Calculated properties

CdZn3SeTe3 (#160) by N12 => elastic stiffness constant C33 86.80 GPa, elastic stiffness constant C44 19.53 GPa, Γ-point frequency of the computational cell's topmost phonon branch 179.4 cm⁻¹, Poisson's ratio (Voigt–Reuss–Hill average) 0.301, longitudinal wave velocity of the polycrystalline aggregate 3.687 km/s, vt (polycrystal) 1.966 km/s
Sn5Ge2Si3 (#160) by GGA-PBEsol => elastic stiffness constant C33 111.0 GPa, elastic stiffness constant C44 26.24 GPa, Poisson's ratio (Voigt–Reuss–Hill average) 0.290, HV (empirical estimate) 3.934 GPa, longitudinal wave velocity of the polycrystalline aggregate 4.216 km/s, vt (polycrystal) 2.293 km/s
Ti2Ag2InGa (P-6m2) by GGA-PBEsol => elastic stiffness constant C33 185.7 GPa, elastic stiffness constant C44 45.95 GPa, unscreened plasma energy averaged over polarisation directions 3.916 eV, ab-plane unscreened plasma frequency 2.412 eV, unscreened plasma frequency along c 5.862 eV, ρ0λ averaged over transport directions 11.26 10⁻¹⁶ Ω m²
Cs3Cu3As2 (#166) by GGA-PBEsol => elastic stiffness constant C33 43.25 GPa, elastic stiffness constant C44 10.00 GPa, Γ-point frequency of the computational cell's topmost phonon branch 286.5 cm⁻¹, Poisson's ratio (Voigt–Reuss–Hill average) 0.341, longitudinal wave velocity of the polycrystalline aggregate 2.506 km/s, vt (polycrystal) 1.230 km/s
BaLaTi2O6 (#123) by GGA-PBEsol => elastic stiffness constant C33 352.9 GPa, elastic stiffness constant C44 97.19 GPa, Poisson's ratio (Voigt–Reuss–Hill average) 0.269, longitudinal wave velocity of the polycrystalline aggregate 7.175 km/s, vt (polycrystal) 4.036 km/s, Debye temperature derived from elastic moduli 580.5 K
BaLi2AgZn (I4mm) by HSE06 hybrid DFT => elastic stiffness constant C33 29.67 GPa, elastic stiffness constant C44 12.68 GPa, Poisson's ratio (Voigt–Reuss–Hill average) 0.284, longitudinal wave velocity of the polycrystalline aggregate 2.908 km/s, vt (polycrystal) 1.596 km/s, Debye temperature derived from elastic moduli 178.7 K
ZrTiNbN3 (#156) by HSE06 hybrid DFT => elastic stiffness constant C33 481.9 GPa, elastic stiffness constant C44 212.5 GPa, Poisson's ratio (Voigt–Reuss–Hill average) 0.265, longitudinal wave velocity of the polycrystalline aggregate 8.584 km/s, vt (polycrystal) 4.857 km/s, Debye temperature derived from elastic moduli 733.2 K
LaRu2Si2B (#123) by HSE06 hybrid DFT => elastic stiffness constant C33 308.9 GPa, elastic stiffness constant C44 89.05 GPa, Poisson's ratio (Voigt–Reuss–Hill average) 0.229, longitudinal wave velocity of the polycrystalline aggregate 6.788 km/s, vt (polycrystal) 4.023 km/s, Debye temperature derived from elastic moduli 533.4 K
NbPt3S8 (P-3m1) by BEEF-vdW (remark: doubtful: it relaxed to a cell whose proportions differ from the given one's by over 8%) => elastic stiffness constant C33 15.90 GPa, elastic stiffness constant C44 3.60 GPa, Poisson's ratio (Voigt–Reuss–Hill average) 0.299
MgZn2WN4 (#121) by GGA-PBEsol => elastic stiffness constant C33 190.3 GPa, elastic stiffness constant C44 80.51 GPa, Poisson's ratio (Voigt–Reuss–Hill average) 0.318, longitudinal wave velocity of the polycrystalline aggregate 5.918 km/s, vt (polycrystal) 3.060 km/s, Debye temperature derived from elastic moduli 442.1 K
KNaTiWN4 (#82) by GGA-PBEsol => elastic stiffness constant C33 72.62 GPa, elastic stiffness constant C44 31.39 GPa, Γ-point frequency of the computational cell's topmost phonon branch 1002 cm⁻¹, K2TiWN4–Na2TiWN4 mixing energy (I-4 endmembers as reference) 18.91 meV/atom, Poisson's ratio (Voigt–Reuss–Hill average) 0.283, longitudinal wave velocity of the polycrystalline aggregate 4.666 km/s
HfTi3Ga2 (#164) by GGA-PBEsol => elastic stiffness constant C33 216.7 GPa, elastic stiffness constant C44 72.18 GPa, Poisson's ratio (Voigt–Reuss–Hill average) 0.273, longitudinal wave velocity of the polycrystalline aggregate 5.313 km/s, vt (polycrystal) 2.968 km/s, Debye temperature derived from elastic moduli 387.6 K